[LAK] In2Al2NP3 (P3m1): volume = 21.0 Å³/atom
[DFT-r2SCAN] Na2YSbO4 (P2/m): mean electron effective mass = 0.47 m_e